clean Si(001)-2×1, strained by −1.5% in its plane, reaction SiH3CH3(g) → SiH2CH3* + H* (dissociative adsorption) at the two atoms of one dimer (bare Si and bare Si), 2.29 nm² cell / transition-state theory on r²SCAN+rVV10 (remark: this method missed its lab check on barriers) / log10 of the rate of crossing the barrier in s⁻¹ (from the gas at 1 Torr, per free site, 400 °C) 3.5 / log10 of the rate of crossing the barrier in s⁻¹ (from the gas at 1 Torr, per free site, 600 °C) 3.1 / log10 of the rate of crossing the barrier in s⁻¹ (from the gas at 1 Torr, per free site, 800 °C) 3.0 / log10 of the rate of crossing the barrier in s⁻¹ (from the gas at 1 Torr, per free site, 1000 °C) 2.9 / log10 of the rate constant of crossing the barrier in s⁻¹ (from the adsorbed state, 400 °C) 10.0 / log10 of the rate constant of crossing the barrier in s⁻¹ (from the adsorbed state, 600 °C) 10.4
α-cristobalite SiO2(101) with 4.9 Q3 silanols (single Si-OH) per nm², reaction O-Hf(NEtMe)3* + N2H4 → O-Hf(NEtMe)2(NHNH2)* + HNEtMe (co-reactant's ligand exchange; following O-H* + Hf(NEtMe)4 → O-Hf(NEtMe)3* + HNEtMe; the grafted Hf is bonded to one O and one OH of the surface), 1.63 nm² cell / transition-state theory on ωB97M-V//r²SCAN+rVV10 (remark: r2SCAN+rVV10 missed its lab check on barriers; a barrierless path may exist; a higher saddle may lie on the way; a lower path may exist) / log10 of the rate of crossing the barrier in s⁻¹ (from the gas at 1 Torr, per free site, 200 °C) -2.4 / log10 of the rate of crossing the barrier in s⁻¹ (from the gas at 1 Torr, per free site, 300 °C) -1.9 / log10 of the rate of crossing the barrier in s⁻¹ (from the gas at 1 Torr, per free site, 400 °C) -1.6 / log10 of the rate constant of crossing the barrier in s⁻¹ (from the adsorbed state, 100 °C) -3.2 / log10 of the rate constant of crossing the barrier in s⁻¹ (from the adsorbed state, 200 °C) 0.1 / log10 of the rate constant of crossing the barrier in s⁻¹ (from the adsorbed state, 300 °C) 2.3